1. Ga2AgSc2 [P4/mbm], neutral Sc monovacancy (V_Sc), calculated in a cell of 30 atoms: DFT (PBEsol) DOS near EF (about ±0.4 eV) 0.677 states/eV per atom
2. La2RuZn3 [R-3m], neutral La vacancy, 24-atom cell: vdW-DF-cx DOS near EF (about ±0.4 eV) 0.650 states/eV per atom
3. Ba2S [P4/nmm], P dopant on a S site (P_S), substituted fraction x = 1/8: BEEF-vdW DOS near EF (about ±0.4 eV) 0.773 states/eV per atom
4. ordered Ta0.5Nb0.5Al [P4/mmm], W dopant on a Ta site (W_Ta), substituted fraction x = 1/8: DFT (PBEsol) DOS near EF (about ±0.4 eV) 0.499 states/eV per atom